Calculated properties

Boltzmann equation in r2SCAN+rVV10 gives orthorhombic CuGeAsTe (space group Pca2_1, #29) (temperature: 300) a mean width of the phonons, as a share of their frequency, in r2SCAN with dispersion forces at 300 K of 1.0 %.
Boltzmann equation in r2SCAN+rVV10 gives AgGe2Te3 (space group C2/m) (temperature: 300) a mean width of the phonons, as a share of their frequency, in r2SCAN with dispersion forces at 300 K of 11.3 %.